According to r²SCAN, Sc₂CuZn in P4/mmm, #123 has a bulk modulus K of 89 GPa.

According to r²SCAN, La₂FeN₂ in I4/mmm, #139 has a colour parameter L* of 60, a color coordinate a* of -2, a color parameter b* of -4 and a CIE 1976 a,b chroma of 4.